{"compound": "La3YSc4O12", "space_group": "Pm, monoclinic", "method": "DFT (PBEsol)", "density [g/cm³]": 5.661, "mean distance to the nearest neighbour [Å]": 2.137, "lattice constant a [Å]": 5.581, "lattice constant b [Å]": 8.007, "lattice constant c [Å]": 5.759, "β of the conventional cell [°]": 90.03}
{"compound": "TiSn2GeO8", "space_group": "P-1, triclinic", "method": "DFT (PBEsol)", "density [g/cm³]": 6.097, "mean distance to the nearest neighbour [Å]": 1.939, "lattice constant a [Å]": 4.676, "lattice constant b [Å]": 5.527, "lattice constant c [Å]": 5.545, "mean distance from Sn to its 6 nearest neighbours [Å]": 2.061}
{"compound": "Zr3V", "space_group": "Fm-3m", "method": "DFT (PBE)", "density [g/cm³]": 6.449, "mean distance to the nearest neighbour [Å]": 3.005, "lattice constant a [Å]": 6.940, "mean distance from V to its 8 nearest neighbours [Å]": 3.005, "mean distance from Zr to its 8 nearest neighbours [Å]": 3.005}
{"compound": "lead titanium oxide", "space_group": "I4/mcm, tetragonal", "method": "DFT (PBEsol)", "density [g/cm³]": 8.351, "mean distance to the nearest neighbour [Å]": 2.105, "lattice constant a [Å]": 5.537, "lattice constant c [Å]": 7.864, "mean distance from Pb to its 12 nearest neighbours [Å]": 2.774, "experiment": "PbTiO3 (P4mm): density 7.78 g/cm³ (ceramic)"}
{"compound": "SnGe2N4", "space_group": "P21/m, monoclinic", "method": "DFT (PBEsol)", "remark": "doubtful", "density [g/cm³]": 5.526}
{"compound": "Cs3K9In2As6", "space_group": "Pm, monoclinic", "method": "DFT (PBE)", "density [g/cm³]": 3.253, "mean distance to the nearest neighbour [Å]": 3.146, "lattice constant a [Å]": 10.54, "lattice constant b [Å]": 5.992, "lattice constant c [Å]": 11.75, "β of the conventional cell [°]": 100.3}
{"compound": "Mg2ZnCdW4O16", "space_group": "C2, monoclinic", "method": "DFT (PBEsol)", "density [g/cm³]": 7.413, "mean distance to the nearest neighbour [Å]": 1.889, "lattice constant a [Å]": 9.516, "lattice constant b [Å]": 11.52, "lattice constant c [Å]": 6.834, "β of the conventional cell [°]": 133.2}
{"compound": "NiPtAg6Cu8", "space_group": "Pm, monoclinic", "method": "DFT (PBEsol)", "density [g/cm³]": 10.73, "mean distance to the nearest neighbour [Å]": 2.571, "lattice constant a [Å]": 4.667, "lattice constant b [Å]": 2.706, "lattice constant c [Å]": 17.34, "β of the conventional cell [°]": 94.78}
{"compound": "BaSrCa8", "space_group": "P4/m, tetragonal", "method": "DFT (PBEsol)", "density [g/cm³]": 2.094, "mean distance to the nearest neighbour [Å]": 3.861, "lattice constant a [Å]": 8.772, "lattice constant c [Å]": 5.622, "mean distance from Sr to its 12 nearest neighbours [Å]": 3.934, "mean distance from Ba to its 12 nearest neighbours [Å]": 3.975}
{"compound": "Mg3SiGe2N3P3", "space_group": "P31m, trigonal", "method": "DFT (PBEsol)", "density [g/cm³]": 3.221, "mean distance to the nearest neighbour [Å]": 1.976, "lattice constant a [Å]": 6.120, "lattice constant c [Å]": 6.059, "mean distance from Ge to its nearest neighbour [Å]": 1.813, "mean distance from Si to its nearest neighbour [Å]": 1.683}
{"compound": "HfZrGeSiO8", "space_group": "I-4", "method": "DFT (PBE)", "density [g/cm³]": 6.648, "mean distance to the nearest neighbour [Å]": 1.808, "lattice constant a [Å]": 4.845, "lattice constant c [Å]": 10.61, "mean distance from Zr to its 8 nearest neighbours [Å]": 2.213, "mean distance from Hf to its 8 nearest neighbours [Å]": 2.219}
{"compound": "Ga3Sc2AlP5N", "space_group": "P31m, trigonal", "method": "DFT (PBEsol)", "density [g/cm³]": 3.421, "mean distance to the nearest neighbour [Å]": 2.236, "lattice constant a [Å]": 6.705, "lattice constant c [Å]": 6.169, "mean distance from N to its 4 nearest neighbours [Å]": 2.014, "mean distance from P to its 4 nearest neighbours [Å]": 2.439}
{"compound": "InGaAlAsSb2", "space_group": "Cm, monoclinic", "method": "DFT (PBE)", "density [g/cm³]": 4.912, "mean distance to the nearest neighbour [Å]": 2.609, "lattice constant a [Å]": 16.23, "lattice constant b [Å]": 4.390, "lattice constant c [Å]": 10.45, "β of the conventional cell [°]": 105.8}
{"compound": "CsRbSnBrCl5", "space_group": "Imm2, orthorhombic", "method": "DFT (PBE)", "density [g/cm³]": 3.251, "mean distance to the nearest neighbour [Å]": 2.780, "lattice constant a [Å]": 7.535, "lattice constant b [Å]": 7.603, "lattice constant c [Å]": 10.60, "mean distance from Br to its nearest neighbour [Å]": 2.635}
{"compound": "SnGe3", "space_group": "I-42d, tetragonal", "method": "DFT (PBEsol)", "density [g/cm³]": 6.817, "mean distance to the nearest neighbour [Å]": 2.693, "lattice constant a [Å]": 7.492, "lattice constant c [Å]": 5.843, "mean distance from Sn to its 6 nearest neighbours [Å]": 2.884, "mean distance from Ge to its 6 nearest neighbours [Å]": 2.786}
{"compound": "Si6C3Sn2Ge", "space_group": "Cm, monoclinic", "method": "DFT (PBE)", "density [g/cm³]": 4.047, "mean distance to the nearest neighbour [Å]": 2.082, "lattice constant a [Å]": 6.347, "lattice constant b [Å]": 11.00, "lattice constant c [Å]": 6.409, "β of the conventional cell [°]": 109.3}